[DFT (r2SCAN)] monoclinic (P21/c) Hf0.5Zr0.5O2 with Y on 6.25% of the cation sites and compensating vacancies on 1.56% of the O sites, clamped to the polar phase's (001) plane at +2% biaxial strain, in its own lowest orientation, one quasi-random Hf15Zr15Y2O63 cell (remark: not checked against measurements): mean static permittivity (at fixed strain) = 18.5, static permittivity normal to the film (at fixed strain, with its long axis in the film's plane and its twofold axis in the film's plane) = 20.6, mean optical permittivity = 4.60, lowest principal static permittivity (at fixed strain) = 16.0, middle principal static permittivity (at fixed strain) = 18.8, highest principal static permittivity (at fixed strain) = 20.7
[r2SCAN+rVV10] t-phase Hf₀.₅Zr₀.₅O₂ (P42/nmc) with 3.12% Ba (cation-site basis) and 1.56% compensating O vacancies (O-site basis), polar-phase (001) in-plane lattice, ε∥ = -1%, this phase in its lowest-energy epitaxial orientation, single quasirandom Zr₁₆Hf₁₅BaO₆₃ supercell (remark: this method missed its lab check; the tetragonal cell is distorted, and is tetragonal only on average): mean static permittivity (at fixed strain) = 32.8, static permittivity normal to the film (at fixed strain, with its fourfold axis in the film's plane) = 31.2, lowest principal static permittivity (at fixed strain) = 30.1, middle principal static permittivity (at fixed strain) = 32.6, highest principal static permittivity (at fixed strain) = 35.6
[hybrid DFT (HSE06)] monoclinic (P21/c) Hf0.5Zr0.5O2 with Y on 6.25% of the cation sites and compensating vacancies on 1.56% of the O sites, stress-free, one quasi-random Hf15Zr15Y2O63 cell: mean static permittivity (at fixed strain) = 17.8, lowest principal static permittivity (at fixed strain) = 15.4, middle principal static permittivity (at fixed strain) = 18.3, highest principal static permittivity (at fixed strain) = 19.7
[DFT (LDA)] P42/nmc ZrO₂ containing 6.25 cation% Y, 6.25 cation% Gd and compensating vacancies on 3.12% of O sites, unstressed, disorder represented by a single Zr₂₈Y₂Gd₂O₆₂ quasirandom cell (remark: the same calculation in r2SCAN+rVV10 missed its lab check): mean static permittivity (at fixed strain) = 33.2, lowest principal static permittivity (at fixed strain) = 28.5, middle principal static permittivity (at fixed strain) = 34.7, highest principal static permittivity (at fixed strain) = 36.4
[r2SCAN+rVV10] tetragonal (P42/nmc) HfO2 with Al on 12.5% of the cation sites, Ge on 6.25% of the cation sites and compensating vacancies on 3.12% of the O sites, stress-free, one quasi-random Hf26Al4Ge2O62 cell (remark: this method missed its lab check; the tetragonal cell is distorted, and is tetragonal only on average): mean static permittivity (at fixed strain) = 22.4, lowest principal static permittivity (at fixed strain) = 18.3, middle principal static permittivity (at fixed strain) = 22.8, highest principal static permittivity (at fixed strain) = 26.1
[DFT-PBEsol] perovskite CaTiO₃:Zr (6 Zr_Ti per 8 f.u.), single-domain crystal at 0 K modeled by one zero-stress SQS, strain held fixed, space group P21, pseudocubic lattice constants a ≤ b ≤ c (remark: the same calculation in r2SCAN+rVV10 missed its lab check; the cell is polar, so this may be a frozen ferroelectric's response; r2SCAN+rVV10 overestimates undoped CaTiO3's permittivity): mean static permittivity = 45.0, static permittivity along a = 42.4, static permittivity along b = 45.1, static permittivity along c = 47.4
[r2SCAN+rVV10 with PBEsol's Born charges and ε∞] rutile-structured TiO₂ with 2 yttrium substituted for titanium and 1 missing oxygen atom per 24 formula units, lowest-energy configuration found, relaxed to zero stress, space group P1, ideal rutile axes with a ≤ b, single domain at 0 K and constant strain (remark: this method missed its lab check; the rutile cell can't hold a distortion that may lower it; a very soft mode makes the permittivity uncertain along one axis; the cell is polar, so this may be a frozen ferroelectric's response; undoped rutile TiO2 comes out much too soft): mean static permittivity = 152, static permittivity along a = 79.4, static permittivity along b = 90.2, static permittivity along c = 288
[DFT (r2SCAN)] polar o-HfO₂ with 6.25% of the cations replaced by Er and 1.56% of the O sites left vacant as compensation, (111) growth plane, -2% biaxial strain, disorder represented by a single quasi-random Hf₃₀Er₂O₆₃ supercell (remark: not checked against measurements): mean static permittivity (at fixed strain) = 20.5, static permittivity normal to the film (at fixed strain) = 21.7, mean optical permittivity = 4.66, static permittivity along the long axis a (at fixed strain) = 18.2, static permittivity along b (at fixed strain) = 21.7, static permittivity along the polar axis c (at fixed strain) = 21.7
[DFT (r2SCAN)] t-phase ZrO₂ (P42/nmc) with 6.25% Gd (cation-site basis) and 1.56% compensating O vacancies (O-site basis), polar-phase (111) in-plane lattice, ε∥ = -2%, this phase in its lowest-energy epitaxial orientation, single quasirandom Zr₃₀Gd₂O₆₃ supercell (remark: the same calculation in r2SCAN+rVV10 missed its lab check; the tetragonal cell is distorted, and is tetragonal only on average): mean static permittivity (at fixed strain) = 41.6, static permittivity normal to the film (at fixed strain, with its fourfold axis at about 55° to the film's normal) = 50.7, lowest principal static permittivity (at fixed strain) = 20.1, middle principal static permittivity (at fixed strain) = 39.1, highest principal static permittivity (at fixed strain) = 65.6
[r2SCAN+rVV10] t-phase Hf₀.₅Zr₀.₅O₂ (P42/nmc) with 6.25% Be (cation-site basis) and 3.12% compensating O vacancies (O-site basis), unstressed, disorder represented by a single Hf₁₅Zr₁₅Be₂O₆₂ quasirandom cell (remark: this method missed its lab check; functionals disagree widely): mean static permittivity (at fixed strain) = 36.9, lowest principal static permittivity (at fixed strain) = 19.2, middle principal static permittivity (at fixed strain) = 43.7, highest principal static permittivity (at fixed strain) = 47.7
[DFT (LDA)] a (100) superlattice of anatase TiO2 and GeO2, 1 and 1 cation planes in turn, stress-free, space group P21/m, the ideal anatase cell's axes, single domain at 0 K and fixed strain (remark: the same calculation in r2SCAN+rVV10 missed its lab check): mean static permittivity = 18.0, static permittivity normal to the layers = 18.4, static permittivity along a = 18.4, static permittivity along b = 23.0, static permittivity along c = 12.7
[DFT (LDA)] rutile-structured TiO₂ with 2 gallium substituted for titanium and 1 missing oxygen atom per 8 formula units, coherent (110) epitaxy on MoO₂, most stable of the configurations tested, P1, ideal rutile setting with a ≤ b, single-domain state at 0 K, strain held fixed (remark: the same calculation in r2SCAN+rVV10 missed its lab check; for one orientation of the dopants; the cell is polar, so this may be a frozen ferroelectric's response; undoped rutile TiO2 comes out much too soft): mean static permittivity = 48.6, static permittivity normal to the film = 35.3, static permittivity along a = 54.4, static permittivity along b = 54.9, static permittivity along c = 36.5
[r2SCAN+rVV10] polar orthorhombic (Pca21) HfO2 with Al on 6.25% of the cation sites, Ce on 3.12% of the cation sites and compensating vacancies on 1.56% of the O sites, stress-free, one quasi-random Hf29Al2CeO63 cell: mean static permittivity (at fixed strain) = 22.5, static permittivity along the long axis a (at fixed strain) = 19.2, static permittivity along b (at fixed strain) = 24.0, static permittivity along the polar axis c (at fixed strain) = 24.3
[DFT (LDA)] 6.25 cat% La-doped polar orthorhombic ZrO₂ (Pca21) with charge-compensating vacancies on 1.56% of the oxygen sites and dopants sequentially filling neighboring cation layers perpendicular to the c axis, no applied stress or strain, modeled with a Zr₃₀La₂O₆₃ cell: mean static permittivity (at fixed strain) = 26.1, static permittivity along the long axis a (at fixed strain) = 23.1, static permittivity along b (at fixed strain) = 26.9, static permittivity along the polar axis c (at fixed strain) = 28.2
[DFT-PBEsol] monoclinic (P21/c) Hf0.5Zr0.5O2 with Al on 12.5% of the cation sites and Ta on 12.5% of the cation sites, stress-free, one quasi-random Hf12Zr12Al4Ta4O64 cell: mean static permittivity (at fixed strain) = 20.2, lowest principal static permittivity (at fixed strain) = 16.9, middle principal static permittivity (at fixed strain) = 21.0, highest principal static permittivity (at fixed strain) = 22.7
[DFT (r2SCAN)] Ge-doped polar orthorhombic Hf₀.₅Zr₀.₅O₂ (Pca2₁) with Ge on 6.25% of cation sites, (001) growth plane, +1% biaxial strain, disorder represented by a single quasi-random Hf₁₅Zr₁₅Ge₂O₆₄ supercell (remark: not checked against measurements): mean static permittivity (at fixed strain) = 27.3, static permittivity normal to the film (at fixed strain) = 29.7, mean optical permittivity = 4.80, static permittivity along the long axis a (at fixed strain) = 20.2, static permittivity along b (at fixed strain) = 31.9, static permittivity along the polar axis c (at fixed strain) = 29.7